DFT results

At the DFT-r2SCAN level, the (001) surface of orthorhombic NiVSi in Pnma, #62 shows a workfunction of 4.2 eV.
At the DFT-r2SCAN level, the (11-20) surface of hexagonal Th3Sr2Si3C in P63/mcm, #193 shows a workfunction of 3.4 eV.
At the DFT-r2SCAN level, the (103) surface of NiPd3Be4 in P4/mmm (no spin) shows a workfunction of 4.9 eV.
According to DFT-r2SCAN, the (11-22) surface of trigonal Zr6CN in P-31c, #163 has a workfunction of 3.8 eV.
According to DFT-r2SCAN, the (112) surface of EuNi2As2 in P4/nmm has a workfunction of 3.9 eV.
At the DFT-r2SCAN level, the (112) surface of ScNb4Ge3 in I4/mcm shows a workfunction of 3.6 eV.
According to DFT-r2SCAN, the (01-11) surface of trigonal Pd2Zr2N in P-3m1, #164 has a workfunction of 3.6 eV.
According to r2SCAN+rVV10, the (10-11) surface of hexagonal Hf2S in P63/mmc, #194 has a workfunction of 4.1 eV.
At the DFT-r2SCAN level, the (221) surface of tetragonal MoW2N3 in P4/mmm, #123 shows a workfunction of 4.2 eV.
At the DFT-r2SCAN level, the (105) surface of orthorhombic Y3Ge8 in Immm, #71 shows a workfunction of 4.0 eV.
At the DFT-r2SCAN level, the (10-12) surface of rhombohedral TaTi2B6 in R-3m, #166 shows a workfunction of 4.4 eV.
According to DFT-r2SCAN, the (121) surface of orthorhombic RhNi2Y3Sb3 in Pnma, #62 (no spin) has a workfunction of 3.8 eV.
At the DFT-r2SCAN level, the (210) surface of cubic PdRaSi in P213, #198 shows a workfunction of 2.9 eV.
According to DFT-r2SCAN, the (013) surface of EuSc4O6 in Cmcm has a workfunction of 3.2 eV.
According to vdW-DF3-opt2, the (0001) surface of TiNb2S6 in P-3m1 has a workfunction of 6.3 eV.
At the r2SCAN+rVV10 level, the (210) surface of cubic Al2Nb3C in P4132, #213 shows a workfunction of 4.1 eV.
At the DFT-r2SCAN level, the (11-28) surface of hexagonal NiZr2P2 in P63/mmc, #194 (no spin) shows a workfunction of 3.8 eV.
At the r2SCAN+rVV10 level, the (112) surface of tetragonal Ga6VTi in P4/mmm, #123 shows a workfunction of 4.3 eV.
At the DFT-r2SCAN level, the (0001) surface of rhombohedral Pd6Eu2Si in R-3m, #166 shows a workfunction of 4.4 eV.
According to DFT-r2SCAN, the (011) surface of orthorhombic PtHf2N in Cmcm, #63 has a workfunction of 3.6 eV.
According to DFT-r2SCAN, the (10-16) surface of hexagonal AlTi3B4N2 in P63/mmc, #194 has a workfunction of 4.5 eV.
According to DFT-r2SCAN, the (101) surface of tetragonal FeTcTi2 in P4/mmm, #123 has a workfunction of 3.3 eV.
At the DFT-r2SCAN level, the (312) surface of orthorhombic ZrHf2Sc2Ge3 in Cmcm, #63 shows a workfunction of 3.6 eV.
At the DFT-r2SCAN level, the (100) surface of monoclinic Pd5Ti2 in C2/c, #15 shows a workfunction of 4.2 eV.